Hg2SO4 in P2/c, -2.4% uniaxial strain along [010], other dimensions held by HSE06@PBE → calculated smallest direct gap 4.051 eV
Ta2RuSi2 in P4/mbm by revTPSS → volume 14.8 Å³ per atom
Lu6TaO12 in R-3, -2% biaxial strain in the (0001) plane by PBEsol → calculated band gap 0.00 eV
Pd2CuSn in Fm-3m by r2SCAN+rVV10 → density of states within about 0.2 eV of the Fermi level 0.363 states/eV per atom, mean Fermi velocity 9.722 10⁵ m/s
CrFe5Tl2 in I4/mmm by LDA (remark: doubtful: it includes the strain energy of another functional's geometry) → formation energy 0.42 eV per atom
Ti2TaRh in Ama2 by SevenNet-0 (machine-learned potential) (remark: without LO-TO splitting) → highest zone-center phonon 206 cm⁻¹
WV2MoSe8 in Cm, -0.8% biaxial strain in the (100) plane by rev-vdW-DF2 → density of states within about 0.4 eV of the Fermi level 0.456 states/eV per atom, energy relative to the unstrained cell 1.552 meV/atom, mean in-plane stress, positive in tension -1.611 GPa
NbRuCu4 in F-43m by PBEsol → volume 12.4 Å³ per atom
Ta3SBr7 in Cm by r2SCAN+D3(BJ) → reflectance at 589 nm 23.49 %, refractive index at 589 nm 2.877, extinction coefficient at 589 nm 0.104, refractive index at 193 nm 2.522, extinction coefficient at 193 nm 1.153
Y4IrNi3 in I4/mmm by mBEEF → density of states within about 0.4 eV of the Fermi level 0.606 states/eV per atom
CoTeBr in P2_1/m, on the lattice of CoTeI by B3LYP → calculated smallest direct gap 1.994 eV
Hf2RhHg3 in P4mm by optB86b-vdW → formation energy -0.24 eV per atom
ZrTaMo4 in Cmmm, +3.6% shear strain between [010] and [001] by r2SCAN → density of states within about 0.2 eV of the Fermi level 0.521 states/eV per atom, energy relative to the unstrained cell 5.703 meV/atom, shear stress 2.970 GPa
V2B in I4/mcm, at 10 GPa by OFR2 → volume 10.0 Å³ per atom
vacancy-ordered double perovskite Rb2SnCl6 in Fm-3m, on the lattice of Cs2SnCl6 by r2SCAN → shear modulus (Hill average) 4.89 GPa, Young's modulus (Hill average) 11.93 GPa, elastic constant C11 12.36 GPa, elastic constant C12 4.42 GPa, elastic constant C44 5.62 GPa
HfTiSSe2Te in Pm, +4.5% shear strain between [001] and [010] by r2SCAN+D3(BJ) (remark: doubtful: the cells may differ in a second way, such as a distortion that only some of them made, so their differences needn't come from the stated change) → mean distance to the nearest neighbour 2.540 Å, shortest distance from Hf to its first shell of neighbours 2.500 Å, longest distance from Hf to its first shell of neighbours 2.873 Å